[r2SCAN-D4//ωB97X-D3(BJ)] exchange reaction WF6(g) + AlI3(g) → WF5I(g) + AlFI2(g) (remark: not checked against measurements): reaction enthalpy at 298 K = 22.7 kJ/mol
[HSE06 (partly with r2SCAN force constants) + T-matrix and Boltzmann transport] c-boron nitride, antimony on the boron site, defect charge +2, carrier-phonon scattering not included (remark: the same calculation in r2SCAN missed its lab check on dopants that give free carriers; the defect's scattering is probably a little low; from a small supercell, whose images affect the defect strongly): threshold defect concentration (lowering the lattice thermal conductivity at 300 K by 10%) = 2.3e+18 cm⁻³, threshold defect concentration (lowering the lattice thermal conductivity at 300 K by 50%) = 4.5e+19 cm⁻³
[DD-PBE0] Cl_O in amorphous Ga-Zn oxide (Ga:Zn = 1:5), O site with original O–Zn bond lengths of 1.82, 2.05, 2.12 and 2.18 Å, EF at the CBM, referenced to ½Cl2 and ½O2 (remark: a learned potential made the glass; not checked against measurements; one site in one model): formation energy (charge +1) = 1.68 eV, formation energy (charge -1) = 1.33 eV
[r²SCAN] amorphous In-Ga-Zn oxide (In:Ga:Zn = 2:1:1), In atom (bonded to 5 O; 2.53 Å from the defect) at an O vacancy holding one H (charge -1; as H on metal; the missing O was bonded to 2 In and 2 Zn; nearest metals Zn at 1.5 Å, In at 2.1 Å, In at 2.2 Å, Zn at 2.4 Å and In at 3.4 Å) (remark: such values missed their lab check, which had only other elements; a learned potential made the glass; it may ionize in a larger cell; metals trap two of the electrons, and in HSE06 such forms are almost never as stable as charge +1): quadrupole coupling C_Q of ¹¹⁵In = -197 MHz, field-gradient asymmetry η = 0.54
[r2SCAN+rVV10] freestanding rutile-type SnO2 (P42/mnm) nanosheet with (101) faces and a thickness of 6 cation layers, 3 HF adsorbed on each surface per 27 Å² cell (remark: the same calculation in HSE06 missed its lab check; some molecules are loosely bound and turn easily; sensitive to the arrangement of H; the k-mesh can miss a band edge): ionisation energy (from the bulk band edge, mean of both faces) = 8.85 eV
[r2SCAN+rVV10] monoclinic (P21/c) ZrO2 with La on 6.25% of the cation sites and compensating vacancies on 1.56% of the O sites, clamped to the polar phase's (001) plane at +1% biaxial strain, in its own lowest orientation, one quasi-random Zr30La2O63 cell: density = 5.841 g/cm³, effective polar phonon frequency = 324 cm-1
[r²SCAN] a-InGaZnO4, Zn atom (bonded to 3 O; to 4 O without the defect; 1.96 Å from the defect) at an O vacancy (charge 0; the missing O was bonded to 2 In, 1 Ga and 1 Zn; nearest metals In at 1.9 Å, Zn at 2.0 Å, Ga at 2.0 Å, In at 2.1 Å and Zn at 3.3 Å) (remark: not checked against measurements; a learned potential made the glass; with the core hole its sign may differ): initial-state Zn 1s binding-energy shift (relative to its element's mean in the defect-free film) = 0.65 eV, initial-state Zn 1s binding-energy shift (relative to the same atom without the defect) = 0.34 eV
[ωB97X-D3(BJ)] gaseous MnI(CO)2⁻, quartet, anion of: dicarbonyliodomanganese: Mn-I distance = 2.589 Å, Mn-C distance (center to ligand) = 1.904 Å, C-Mn-C angle = 77 degrees, C-Mn-I angle = 141 degrees
[rev-vdW-DF2] the reaction Cu(CH3C(O)CHC(CH2)O)(P(CH3)3)* → Cu(P(CH3)3)* + CH3C(O)CHC(CH2)O* on Cu(111): Cu-O distance in the transition state (breaking bond) = 3.11 Å, magnitude of the transition state's imaginary frequency (rigid slab) = 28 cm-1, net Bader charge on the adsorbate in the transition state = -0.68 e, zero-point correction to the forward barrier = -0.01 eV
[RPBE] a perfect crystal of bcc Mo, pulled normal to (112) at 0 K with the lateral lattice held and no shear, in its smallest cell, which allows no slip, tension positive: normal stress (at 34.5% strain) = 39.7 GPa, normal stress (at 35.25% strain) = 39.7 GPa, normal stress (at 36% strain) = 39.6 GPa, normal stress (at 39% strain) = 39.4 GPa, normal stress (at 42% strain) = 38.9 GPa
[r2SCAN+rVV10] t-phase ZrO2 (P42/nmc) with 6.25% Al (cation-site basis) and 1.56% compensating O vacancies (O-site basis), in-plane lattice fixed to the polar phase's (001) plane at +1% biaxial strain, most stable orientation of this phase, one Zr30Al2O63 special quasirandom structure (remark: the tetragonal cell is distorted, and is tetragonal only on average): volume per cation site = 34.08 Å³, mean in-plane stress (positive if tensile) = 3.1 GPa
[HSE06 on r2SCAN geometries] In-Zn-O in the amorphous phase (In:Zn at. ratio 1:1), In atom (bonded to 5 O; 3.26 Å from the defect) at interstitial H (charge -1; as a hydroxyl; nearest metals Zn at 2.5 Å, In at 2.6 Å, In at 2.7 Å, Zn at 2.8 Å and In at 2.8 Å) (remark: such values missed their lab check, which had only other elements; a learned potential made the glass; it may ionize in a larger cell; metals trap two of the electrons, and in HSE06 such forms are almost never as stable as charge +1; includes a lasting rearrangement of the glass): quadrupole coupling C_Q of ¹¹⁵In = 191 MHz
[RPBE//rev-vdW-DF2] the reaction CH2CHCCH2* → CH2CCHCH* + H* on Ru(10-15): activation barrier from the adsorbed reactant = 0.55 eV
[r2SCAN+rVV10] free-standing (001) slab of monoclinic (P21/c) Hf0.5Zr0.5O2 with 4 cation layers, Hf and Zr alternating from plane to plane, clean and uncapped (remark: the same calculation in HSE06 missed its lab check; the k-mesh can miss a band edge): ionisation energy (from the bulk band edge, face with the higher vacuum level) = 7.74 eV, ionisation energy (from the bulk band edge, face with the lower vacuum level) = 7.69 eV
[HSE06 on r2SCAN+rVV10 geometries] Hf0.5Zr0.5O2:(Ga,F) in the polar Pca2₁ phase, 6.25% cation-site Ga and 3.12% anion-site F, zero external stress, single Hf15Zr15Ga2O62F2 SQS cell, lowest-lying free (unconstrained) switching path found, 32-f.u. cell (remark: not checked against measurements): switching barrier = 41.7 meV per formula unit
[optB88-vdW//r2SCAN+rVV10] hydroxylated monoclinic ZrO2(-111) with 4.5 bridging OH nm⁻², reaction C6H6N* + H2 → aniline + H* at a full inhibitor layer of aniline (bound by aniline + OH* → C6H6N* + H2O; 2.3 per nm²), slab cell with a surface area of 1.33 nm² (remark: r2SCAN+rVV10 missed its lab check on layers' densities and losses): activation barrier (from the adsorbed state) = 0.94 eV, transition-state energy (relative to the separated reactants) = 0.83 eV, reaction energy (from the separated reactants to the adsorbed products) = 0.58 eV, reaction energy (from the separated reactants to the separated products) = 1.87 eV, desorption energy of the gaseous product = 1.29 eV
[detailed balance with unit sticking on RPBE//rev-vdW-DF2] CoCl2 adsorbate on the Co/Si-terminated CoSi(100) facet (remark: the same calculation in rev-vdW-DF2 missed its lab check on binding energies): log10 of the desorption rate constant in s⁻¹ (200 °C) = -9.1, log10 of the desorption rate constant in s⁻¹ (300 °C) = -4.4, log10 of the desorption rate constant in s⁻¹ (400 °C) = -1.1
[ωB97M-V//PBE0-D3(BJ)] gas-phase reaction Si(NMe2)3(acac) → Si(NMe2)3 + acac, acac: acetylacetonato (remark: not checked against measurements): bond dissociation enthalpy at 298 K = 433.5 kJ/mol, Gibbs energy of reaction at 298 K and 1 bar = 369 kJ/mol, Gibbs energy of reaction at 500 K and 1 bar = 323 kJ/mol, Gibbs energy of reaction at 700 K and 1 bar = 278 kJ/mol
[PBEsol on r2SCAN geometries] amorphous Ta4N with one Ta atom replaced by Ti, site average (remark: not checked against measurements; a learned potential made the glass): substitution energy (against bulk Ti and bulk Ta) = -0.58 eV
[HSE06-D3(BJ)//r2SCAN+rVV10] bare (100)-oriented MgO substrate, etch step *OH + *OH → *O + H2O(g) (H2O forming from OH and a neighbouring OH; once the site has reacted with 2 HCl), 1.41 nm² slab model (remark: not checked against measurements; a higher saddle may lie on the way; the initial surface may have a lower form; the saddle covers only a later part of the step): activation barrier = 2.19 eV
[r2SCAN with spin–orbit coupling + Boltzmann transport with a constant mean free path] rock-salt yttrium monophosphide in Fm-3m, cubic, after r2SCAN structural relaxation (remark: the same calculation in r2SCAN missed its lab check): apparent carrier density from the size of the mean Hall coefficient at 295 K = 0.343 ×10²² cm⁻³, Hall mobility at 295 K per nm of mean free path = 1.75 cm²/(V s)
[r2SCAN+rVV10] Na and Al co-doped wurtzite ZnO (8.33% and 8.33% of cation sites, respectively), relaxed lattice parameters and positions (zero stress), one Zn40Na4Al4O48 SQS, no configurational averaging (remark: not checked against measurements): lattice constant a = 3.238 Å, lattice constant c = 5.196 Å
[PBEsol] Ti2AlC MAX phase (remark: not checked against measurements): squared Drude plasma energy (along a) = 19.6 eV², squared Drude plasma energy (along c) = 4.38 eV²
[ωB97X-D3(BJ)] gaseous GeH3OCHO: dipole moment = 1.76 D